With BEEF-vdW, we obtain for Zr2TiTe6 in P-3m1 a lowest ω_opt(Γ) (< 0 if imaginary) of 18.08 cm^-1.

With r2SCAN, we obtain for Mg6Se2TeS3 in P1 a V/N of 25.5 Å^3/atom.

Calculations on MnCo in Pmma (at 4 GPa) with SOGGA yield a density of electronic states g(E) within roughly 0.2 eV on either side of the Fermi level of 0.952 states/eV per atom and an average vF of 2.838 10⁵ m/s.

Calculations on K2LiYI6 in R3 with r2SCAN (remark: without LO-TO splitting) yield a highest optical phonon frequency at Γ of 179 cm^-1.